Heusler GaCo2Ta; WC; density of states within about 0.2 eV of the Fermi level 0.368 states/eV per atom; mean Fermi velocity 3.127 10⁵ m/s; spin polarisation near the Fermi level 27.46 %; largest spin moment on one atom 1.000 μB
Ga2NiSe4 (P-42m, tetragonal); AM05; density of states within about 0.2 eV of the Fermi level 0.659 states/eV per atom; spin polarisation near the Fermi level -22.85 %; largest spin moment on one atom 0.889 μB
ZrY2O3 (I4/mmm, tetragonal), keeping the Y2ZrN3 lattice; BEEF-vdW (remark: doubtful); density of states within about 0.2 eV of the Fermi level 0.348 states/eV per atom
In2Ni6C (Fm-3m, cubic); HSE06; density of states within about 0.2 eV of the Fermi level 0.451 states/eV per atom; shear modulus (Hill average) 42.17 GPa; Young's modulus (Hill average) 116.8 GPa; elastic constant C11 209.6 GPa; elastic constant C12 147.8 GPa; elastic constant C44 51.90 GPa
AlZnAu2Mg (P3m1, trigonal); PBEsol; density of states within about 0.2 eV of the Fermi level 0.256 states/eV per atom
MoW2Ta2N5 (P3m1, trigonal); MS-PBEl; density of states within about 0.2 eV of the Fermi level 0.415 states/eV per atom
Cu3Se2 (R32, rhombohedral); r2SCAN; density of states within about 0.2 eV of the Fermi level 0.859 states/eV per atom; Drude plasma energy (mean over directions) 2.828 eV; Drude plasma energy (in the basal plane) 2.502 eV; Drude plasma energy (along c) 3.387 eV; resistivity times mean free path, ρλ (mean over directions) 14.45 10⁻¹⁶ Ω m²; resistivity times mean free path, ρλ (in the basal plane) 18.61 10⁻¹⁶ Ω m²
MoW4Nb3 (P4/mmm, tetragonal); optB88-vdW; density of states within about 0.2 eV of the Fermi level 0.497 states/eV per atom
IrB (Cmcm, orthorhombic); r2SCAN; density of states within about 0.2 eV of the Fermi level 0.179 states/eV per atom; mean Fermi velocity 6.238 10⁵ m/s; Drude plasma energy (mean over directions) 4.381 eV; resistivity times mean free path, ρλ (mean over directions) 17.36 10⁻¹⁶ Ω m²
Sr2AgAu4Sb3 (P-4m2); MN15-L; density of states within about 0.2 eV of the Fermi level 0.294 states/eV per atom
SnGaPd (F-43m, cubic); r2SCAN; density of states within about 0.2 eV of the Fermi level 0.329 states/eV per atom; mean Fermi velocity 10.86 10⁵ m/s
B2 AlNi, -2% strain applied along the [110] axis; optB88-vdW; density of states within about 0.2 eV of the Fermi level 0.416 states/eV per atom; mean Fermi velocity 7.038 10⁵ m/s; energy relative to the unstrained cell 3.237 meV/atom; uniaxial stress, positive in tension -3.981 GPa
FeW5 (P4/mmm, tetragonal); TM; density of states within about 0.2 eV of the Fermi level 0.529 states/eV per atom; spin polarisation near the Fermi level 2.40 %; largest spin moment on one atom 2.040 μB
Pt2NiRu5 (I4/mmm), on the lattice of Co2NiRu5; r²SCAN+rVV10; density of states within about 0.2 eV of the Fermi level 1.079 states/eV per atom
L10 PtV; optB86b-vdW; density of states within about 0.2 eV of the Fermi level 0.715 states/eV per atom; mean Fermi velocity 4.425 10⁵ m/s
Cu4BaSb2 (Cmmm, orthorhombic); r²SCAN+SOC; density of states within about 0.2 eV of the Fermi level 0.370 states/eV per atom
ε-Mn4N, 3 GPa; HSE06; density of states within about 0.2 eV of the Fermi level 0.526 states/eV per atom; spin polarisation near the Fermi level -80.49 %; largest spin moment on one atom 4.188 μB [expt.: Mn4N (Pm-3m) at ambient pressure: ordered moment = 3.8 μB (for Mn, 1a site)]
AlAu2Ce (Fm-3m, cubic); WC (remark: doubtful: the average over energy may be far from the value at the Fermi level itself, and can even change the other way); density of states within about 0.2 eV of the Fermi level 1.284 states/eV per atom
IrBa (P63/mmc, hexagonal); WC; density of states within about 0.2 eV of the Fermi level 0.422 states/eV per atom; mean Fermi velocity 6.858 10⁵ m/s
AuNbTiHf (P4mm, tetragonal); vdW-DF3-opt1; density of states within about 0.2 eV of the Fermi level 0.997 states/eV per atom; mean Fermi velocity 3.594 10⁵ m/s
Li2Si (R-3m, rhombohedral); HSE06; density of states within about 0.2 eV of the Fermi level 0.150 states/eV per atom
InP (P-6m2, hexagonal); rMGGAC; density of states within about 0.2 eV of the Fermi level 0.434 states/eV per atom; mean Fermi velocity 8.225 10⁵ m/s
FeIr2Mg3 (P4/mmm); BEEF-vdW (remark: not the ground state); density of states within about 0.2 eV of the Fermi level 0.594 states/eV per atom; spin polarisation near the Fermi level -53.46 %; largest spin moment on one atom 2.700 μB
Al2Cu2PtIrHf2 (P-4m2, tetragonal); HISS; density of states within about 0.2 eV of the Fermi level 0.385 states/eV per atom
Mn4PdCo3 (Im-3m, cubic); LDA; density of states within about 0.2 eV of the Fermi level 0.899 states/eV per atom; spin polarisation near the Fermi level 61.28 %; largest spin moment on one atom 2.997 μB
GaNi2La2 (Immm, orthorhombic), keeping the Y2Ni2Ga lattice; HSE06; density of states within about 0.2 eV of the Fermi level 0.500 states/eV per atom
Zn3PtBa (I4mm, tetragonal); vdW-DF; density of states within about 0.2 eV of the Fermi level 0.472 states/eV per atom
AuPd3 (I4/mmm, tetragonal); LDA (remark: doubtful); density of states within about 0.2 eV of the Fermi level 1.656 states/eV per atom; mean Fermi velocity 2.363 10⁵ m/s
C5Sn3 (R3m, rhombohedral); HSE06; density of states within about 0.2 eV of the Fermi level 0.088 states/eV per atom
Mo3TiCN3 (P3m1, trigonal); OFR2 (remark: doubtful: the average over energy may be far from the value at the Fermi level itself, and can even change the other way); density of states within about 0.2 eV of the Fermi level 0.419 states/eV per atom
PdLuBa2O6 (Fm-3m, cubic); r²SCAN+rVV10; density of states within about 0.2 eV of the Fermi level 0.945 states/eV per atom
InZr5 (Cmmm, orthorhombic); SOGGA11 (remark: doubtful: the average over energy may be far from the value at the Fermi level itself, and can even change the other way); density of states within about 0.2 eV of the Fermi level 1.221 states/eV per atom